Simulation summary

BH adsorbed on Ru(10-15) by optB88-vdW//rev-vdW-DF2 (remark: the same calculation in rev-vdW-DF2 missed its lab check) => formation energy (reference species: BH₃(g), H₂(g)) -2.02 eV
SiHF adsorbed on Ir(211) by RPBE//rev-vdW-DF2 (remark: the same calculation in rev-vdW-DF2 missed its lab check; some starts fell apart, so it may be short-lived) => formation energy w.r.t. HF(g) + SiH₄(g) + H₂(g) -2.61 eV
AlBrCl₃ surface species on an Al₃Ta(110) slab with aluminum termination by RPBE//rev-vdW-DF2 (remark: the same calculation in rev-vdW-DF2 missed its lab check) => formation energy relative to Al(s), HBr(g), HCl(g) and H₂(g) -5.36 eV
F on O's site in amorphous InGaZnO4, at an O site originally bonded to In at 2.05 Å, In at 2.06 Å, In at 2.12 Å, Fermi level at the conduction band minimum, against ½F2 and ½O2 by HSE06 (relaxed in HSE06) (remark: a learned potential made the glass; not checked against measurements; one site in one model; includes a lasting rearrangement of the glass) => formation energy at charge -1 1.54 eV
O* on Mo(110) with 1.1 pre-adsorbed C₆H₆* per nm², cell cross-section 1.75 nm^2 by RPBE//rev-vdW-DF2 (remark: the same calculation in rev-vdW-DF2 missed its lab check on clean surfaces) => formation energy (reference species: H₂O(g), H₂(g)) -1.41 eV
Pt(CH3)(cod) adsorbed on Si-terminated PtSi(011) (axes b < a < c), cod: 1,5-cyclooctadiene by rev-vdW-DF2 (remark: this method missed its lab check) => E_form (ref. Pt(s), CH₄(g), H₂(g)) 7.03 eV
Cu(CH3C(O)CHC(CH2)O)(P(CH3)3) adsorbed on Cu(111) by rev-vdW-DF2 (remark: this method missed its lab check) => E_f [Cu(s)/CH₄(g)/H₂O(g)/PH₃(g)/H₂(g) references] 5.75 eV
Ti(N(CH3)2)3Cp adsorbed on Si/Ti-terminated C54-TiSi2(131) (axes a < b < c) by RPBE//rev-vdW-DF2 (remark: the same calculation in rev-vdW-DF2 missed its lab check; some starts fell apart, so it may be short-lived) => energy of formation from gaseous Ti(N(CH₃)₂)3Cp 0.29 eV, formation energy relative to Ti(s), CH₄(g), NH₃(g) and H₂(g) 12.12 eV
interstitial F in amorphous In-Zn oxide (In:Zn = 1:1), at a site where it rests at charge -1 as a fluoride ion, with F bonded to Zn at 2.04 Å, In at 2.10 Å, Zn at 2.11 Å, Fermi level at the conduction band minimum, against ½F2 by HSE06 (remark: a learned potential made the glass; not checked against measurements; one site in one model) => formation energy at charge -1 -3.19 eV
CH₃N(C)CH₂CHNC on the mixed aluminum/cobalt-terminated CoAl (110) surface by optB88-vdW//rev-vdW-DF2 (remark: the same calculation in rev-vdW-DF2 missed its lab check) => formation energy w.r.t. CH₄(g) + NH₃(g) + H₂(g) 5.63 eV
Mo(NH₂)F₃(ads) on β-Mo₂N(001) (Mo/N-term.) by r²SCAN+rVV10//rev-vdW-DF2 (remark: the same calculation in rev-vdW-DF2 missed its lab check; may include the slab's own magnetism) => formation energy relative to Mo(s), HF(g), NH₃(g) and H₂(g) -5.83 eV
amorphous indium gallium oxide (In:Ga = 2:1 in atomic ratio) with interstitial fluorine, fluoride bridging three In atoms when the charge is -1, In–F bonds 2.25 Å, 2.25 Å and 2.42 Å long, E_F at the conduction band bottom, F chemical potential taken from ½F₂ by HSE06 (remark: a learned potential made the glass; not checked against measurements; one site in one model) => formation energy at charge -1 -3.01 eV